formula; space group; system; theory; result
Ni6Cu2SnPb11 intermetallic; Pm; -; HISS; N(E) within ~0.4 eV of E_F 0.370 states/eV per atom
W2B (ditungsten boride); I4/mcm; Re_{W}, 1 in 16; PBEsol; substitution energy 0.1 eV